Hf6Te5SeS6, nanosheet / PBEsol / mixing enthalpy ΔH_mix with respect to HfSeS and HfTeS in the same 2D structure 0.707 meV per atom